Calculated properties

Q: What does DFT (HSE06) give for CaNiO2 [Fd-3m] (start: HSE06)?
A: The band gap of the HSE06 run from which G0W0 starts is 4.84 eV.